Computed values

formula	space group	method	computed band gap [eV]
CaYGaSe4	Pnma	r2SCAN+rVV10	2.21